Simulation summary

1. Ba4C4F2MgN8 in P21/c, #14: hybrid DFT (HSE06) computed VBM–CBM gap 4.96 eV
2. barium oxide in P63/mmc, #194: hybrid DFT (HSE06) computed VBM–CBM gap 3.82 eV; vs lab value: BaO (Fm-3m): band gap = 3.9 eV
3. Mo3O22V4W in P1, #1: hybrid DFT (HSE06) computed VBM–CBM gap 2.78 eV
4. CaSrTe2 in R-3m, #166: hybrid DFT (HSE06) computed VBM–CBM gap 2.34 eV
5. Ba4Ge3O14PbZn2 in P21, #4: hybrid DFT (HSE06) computed VBM–CBM gap 3.67 eV
6. FeIr2Mn in Cmcm, #63: DFT (r2SCAN) computed VBM–CBM gap 0.00 eV
7. AlGa3O16Sb2Ta2 in P1, #1: DFT (r2SCAN) computed VBM–CBM gap 3.05 eV
8. Cs4F10Zn3 in Cmce, #64: hybrid DFT (HSE06) computed VBM–CBM gap 7.16 eV